r2SCAN predicts that VNbN2 [Pmm2] has a mean atomic volume of 9.7 Å3/atom.
PBEsol gives Ge1 Li2 S1 Se3 Sn1 [Cm] a mean atomic volume of 22.8 Å3/atom.
SevenNet-0 (machine-learned potential) predicts that Ca2Nb2O7 [Cmc21] has a bulk elastic modulus of 96 GPa.
GAM gives Cd2 O5 Zn3 [I-4m2] a ΔE_f of -1.13 eV per atom.
r2SCAN gives Na2LiSbS4 [P-42m] an electron effective mass m* of 0.85 m_0.
MACE-MPA-0 (machine-learned potential) predicts that La2LuY3Bi6 [C2/m] has a VRH shear modulus G of 29.30 GPa, an isotropic Young's modulus in the Voigt–Reuss–Hill (VRH) scheme of 73.64 GPa, a highest phonon frequency at q = 0 for the cell used in the calculation of 147.9 cm-1, an energy relative to the composition-weighted average of LaYBi2 and LuYBi2 in their R-3m forms of 6.928 meV per atom, a VRH Poisson's ratio of 0.257 and an aggregate compressional wave velocity V_P of 3.302 km s⁻¹.
PBEsol gives La1 O1 Se2 Te1 [P4/nmm] an a of 4.104 Å, a cell length c of 13.73 Å, a theoretical density of 6.327 g cm⁻³ and an avg. NN distance r_NN of 2.558 Å.
PBEsol predicts that Cu3 Hf2 Sc1 [P4/mmm] has a C33 of 157.4 GPa, a C44 of 49.63 GPa, a Drude plasma energy ħω_p averaged over directions of 4.296 eV, an ab-plane unscreened plasma frequency of 4.447 eV, a c-axis unscreened plasma energy of 3.977 eV and a direction-averaged resistivity scaling figure of merit (ρ_0λ) of 8.858 10⁻¹⁶ Ω m².
r2SCAN+rVV10 gives Co3 Ga2 V1 [Cmmm] a D(E) averaged from about 0.4 eV below to about 0.4 eV above E_F of 0.507 states/eV per atom, a spin polarisation near the Fermi level of 58.16 % and a largest atomic spin magnetic moment of 0.995 μ_B.
HSE06 gives Br2 Ca1 Cd1 O2 Pb1 [Cm] a calculated bandgap energy of 3.90 eV.
r2SCAN gives B2 S4 Sr1 [Cccm] an electron effective mass m* of 0.61 m_0.
r2SCAN gives Cd4SbAsBr2 [I-4] a calculated minimum vertical band gap of 1.016 eV.